DFT results

| Compound | Space group | Theory | Electron DOS effective mass [m0] | N_c at 300 K [cm⁻³] | Energy of the next same-spin conduction band above the lowest conduction band [eV] | Spin splitting between the conduction band edges [eV] | Hole DOS mass m_dh [m0] | Effective DOS N_v (T = 300 K) [cm⁻³] |
|---|---|---|---|---|---|---|---|---|
| Rb3TiF6 | P-1 | r2SCAN+U | 17 | 1.8e+21 | 0.01 | 0.56 | 20 | 2.3e+21 |